Computed values

optB88-vdW predicts that a carbon-for-nitrogen substitution (site 1 of 3) in ordered Hf0.75Zr0.25N (Pmmm) (6.25% C doping) has a near-Fermi-level density of states (DOS, window half-width ≈ 0.4 eV) of 0.289 states/eV per atom. DFT-PBEsol gives Cr substituting for Fe (site 2 of 3) in Fe3Co10Ni (P3m1) (11.1% Cr) (remark: doubtful) a near-Fermi-level density of states (DOS, window half-width ≈ 0.4 eV) of 1.185 states/eV per atom, an electron spin polarization in an energy window around EF of -28.99 %, a net spin magnetic moment per cell of 62.06 μB and a largest atomic spin magnetic moment of 2.150 μB.